Computed values

With r²SCAN ΔSCF on r²SCAN+rVV10 geometries, we obtain for a surface Zn atom (bonded to 3 O, and to N of the adsorbate; 1.6 Å below the adsorbate-free surface's top heavy atom) beside intact adsorbed aniline on hydroxylated wurtzite ZnO(0001), with 5.6 bridging OH per nm² (coverage 0.92 per nm²) (remark: the slab has an unscreened polarization field; a bond of the surface opens) a final-state (screening) part of the Zn 2p3/2 shift (relative to the substrate's own line) of -0.05 eV.